DFT results

Calculations on ScZrTiNbC4 (Imma) with mBEEF (remark: doubtful: it includes the strain energy of another functional's geometry) yield a formation energy per atom of -0.76 eV atom⁻¹.
With r²SCAN+rVV10, we obtain for HfPdZn2 (F-43m) (remark: doubtful: it includes the strain energy of another functional's geometry) a formation energy per atom of -0.45 eV atom⁻¹.
Calculations on BaCo2Si2 (I4/mmm, tetragonal) with DFT-r2SCAN yield a formation energy per atom of -0.42 eV atom⁻¹.
With DFT-r2SCAN, we obtain for Sr3LaAg2Zn2 (Cm, monoclinic) a formation energy per atom of -0.23 eV atom⁻¹.
With DFT-PBEsol, we obtain for BaTiAs2O8 (P-3) a formation energy per atom of -2.14 eV atom⁻¹.
With DFT-PBEsol, we obtain for Cd2Zn4STeSe4 (Cm) a formation energy per atom of -0.58 eV atom⁻¹.
Calculations on ordered Cs2AuAs0.5P0.5 (Amm2, orthorhombic) with DFT-HSE06 yield a formation energy per atom of -0.51 eV atom⁻¹.
Calculations on Ta4Mo2C5 (C2, monoclinic) with PET-MAD-S 1.6 (machine-learned potential) yield a formation energy per atom of -0.51 eV atom⁻¹.
With DFT-HSE06, we obtain for cubic La2O3 (remark: doubtful: it includes the strain energy of another functional's geometry) a formation energy per atom of -3.61 eV atom⁻¹. Experiment gives La2O3 (A-type, P-3m1) a formation enthalpy of -1793.7 kJ/mol (298 K).
Calculations on TiRu3Al2 (P4/mmm, tetragonal) with DFT-r2SCAN yield a formation energy per atom of -0.79 eV atom⁻¹.
With DFT-HSE06, we obtain for CsAcSSe (R3m, rhombohedral) a formation energy per atom of -2.01 eV atom⁻¹.
Calculations on Mn3Fe4Co (Pmm2, orthorhombic) with DFT-r2SCAN (remark: doubtful: the cell isn't fully relaxed) yield a formation energy per atom of 0.08 eV atom⁻¹.
Calculations on IrNi5 (Amm2, orthorhombic) with TPSS (remark: doubtful: it includes the strain energy of another functional's geometry) yield a formation energy per atom of 0.06 eV atom⁻¹.
Calculations on Sr2Mn2SnO8 (C2/m, monoclinic) with DFT-PBEsol yield a formation energy per atom of -2.19 eV atom⁻¹.
Calculations on Ir4Rh (R-3m, rhombohedral) with DFT-HSE06 (remark: doubtful: it includes the strain energy of another functional's geometry) yield a formation energy per atom of 0.00 eV atom⁻¹.
Calculations on ordered Sn0.75Ge0.25Te (Amm2, orthorhombic) with vdW-DF yield a formation energy per atom of -0.23 eV atom⁻¹.
Calculations on AgRa2ReO6 (Fm-3m, cubic) with SCAN (remark: doubtful: it includes the strain energy of another functional's geometry) yield a formation energy per atom of -2.14 eV atom⁻¹.
With DFT-PBEsol, we obtain for Hg3Se2Te (P31m) a formation energy per atom of -0.17 eV atom⁻¹.
With r²SCAN+SOC, we obtain for Zr2ZnN (R-3m, rhombohedral) (remark: doubtful: it includes the strain energy of another functional's geometry) a formation energy per atom of -1.09 eV atom⁻¹.
Calculations on Li2MgCoF6 (R3, rhombohedral) with r²SCAN+rVV10 (remark: doubtful: it includes the strain energy of another functional's geometry) yield a formation energy per atom of -3.14 eV atom⁻¹.
With MACE-MPA-0 (machine-learned potential), we obtain for Hf3RuZn2 (P4/mmm, tetragonal) a formation energy per atom of -0.39 eV atom⁻¹.
With DFT-HSE06, we obtain for Zr4C2O (C2/m, monoclinic) (remark: doubtful: it includes the strain energy of another functional's geometry) a formation energy per atom of -1.41 eV atom⁻¹.
Calculations on MgPb3S4 (R-3m) with DFT-r2SCAN yield a formation energy per atom of -0.89 eV atom⁻¹.
With GAM, we obtain for ordered SrCuSi1.75Ge0.25 (Cm, monoclinic) (remark: doubtful: it includes the strain energy of another functional's geometry) a formation energy per atom of -0.06 eV atom⁻¹.